DFT results

InGaAlSb₃ (Cm, #8)
functional: r2SCAN
electron effective mass: 0.05 mₑ